Calculated properties

LAK ΔSCF on r²SCAN geometries gives an O atom (neighbours In at 2.04 Å (which has 5 O), In at 2.11 Å (5 O), In at 2.15 Å (6 O); 2.53 Å from the defect) at an O vacancy holding two H (charge 0; as two H on metals; the missing O was bonded to 3 In and 1 Ga; nearest metals Ga at 1.8 Å, In at 2.3 Å, In at 2.7 Å, In at 2.7 Å and In at 3.4 Å) in In-Ga-Zn oxide (amorphous, 3:1:1 metal atomic ratio) (remark: not checked against measurements; a learned potential made the glass) an O 1s binding energy relative to the average for oxygen in the defect-free film of -0.51 eV.
PBEsol + Landauer transport predicts that P at the (10-12)[1-210] symmetric tilt grain boundary in hcp Ru (substituting for Ru, 1.46 solute atoms per nm²) (remark: the same calculation in r2SCAN missed its lab check on pure metals' clean boundaries; may not be converged) has an excess specific resistance relative to the clean boundary of 0.003 fΩ m², a resistance-area product of 0.547 fΩ m², an average electron reflection coefficient of 48.7 % and a conductance per area from the Landauer formula of 0.8900 ×10¹⁵ S/m².
r²SCAN with semicore states predicts that an O atom (bonded to 1 In, 1 Ga and 2 Zn at 1.94 to 2.30 Å) in amorphous In-Ga-Zn oxide (In:Ga:Zn = 1:3:2) (defect-free, quenched sample 5) (remark: such values missed their lab check; a learned potential made the glass; the sign means little, as η is near 1) has an electric quadrupole coupling constant C_Q of the O-17 nucleus of 2.09 MHz.
optB88-vdW//rev-vdW-DF2 gives the reaction Hhfac* → hfac* + H* on Rh(211) (Hhfac: hexafluoroacetylacetone (enol), hfac: hexafluoroacetylacetonate) (remark: not checked against measurements) a ΔE_rxn (species adsorbed separately) of -0.12 eV.
ωB97M-V//ωB97X-D3(BJ) gives electron-impact ion-pair formation from gas-phase CHF2O giving CHF2⁺ and O⁻ (parent molecule: difluoromethoxy radical) (remark: not checked against measurements) a thermochemical threshold at 0 K of 11.45 eV.
HSE06 predicts that a carbon dopant on a selenium site in α-GeSe in Pnma has a shortest C–Ge bond length, q = 0 of 1.81 Å, a C displacement from the ideal lattice site, charge state 0 of 0.62 Å, a shortest C–Ge bond length, q = -1 of 2.00 Å, a C displacement from the ideal lattice site, charge state -1 of 0.43 Å, a shortest C–Ge bond length, q = -2 of 2.00 Å and a C displacement from the ideal lattice site, charge state -2 of 0.39 Å.
HSE06-D3(BJ)//r²SCAN+rVV10 gives the reaction O-H* + Ru(tmm)(CO)3 → O-Ru(CO)3(tmm·H)* (Ru(tmm)(CO)3 = tricarbonyl(trimethylenemethane)ruthenium) at a full inhibitor layer of butyltrihydroxysilane (bound by Si(nBu)(OH)3 → SiC4H11O3* + H*; 2.8 per nm²) on methyl-functionalized amorphous SiO2 (model of SiOCH) with 2.8 Si-CH3/nm² and 1.4 OH/nm² (1.45 nm² cell) (remark: not checked against measurements; one patch of a glass that a learned potential made; the slab may have a lower form) a ΔE_rxn (separated reactants → adsorbed products) of 0.99 eV.
DLPNO-CCSD(T)/CBS//B3LYP-D4 plus ωB97M-V/SMD solvation gives the oxidative attack of H2O2 on the Si–Sn bond of the SiH2(OH)–SnH3 cluster model of SiGeSn in water (3 further explicit waters, etchant at 1 mol/L, multistep oxidation) (remark: this method missed its lab check) a Gibbs free energy of the reactant complex relative to the separated reactants at 25 °C of 27.5 kJ mol⁻¹, a TS1 Gibbs energy at 25 °C referenced to the separated reactants (silicon–oxygen bond formation, silicon–tin bond cleavage and hydrogen transfer) of 70.2 kJ mol⁻¹, a Gibbs energy with respect to the infinitely separated reactants of the intermediate with the bond cleaved and a new group attached to the centre at 25 °C of 63.0 kJ mol⁻¹, a Gibbs energy of the second transition state relative to the separated reactants (Sn-O forms, O-O breaks and H transfer, 25 °C) of 88.0 kJ/mol and a relative Gibbs energy of the post-reaction complex (25 °C, separated reactants as zero) of -449.7 kJ mol⁻¹.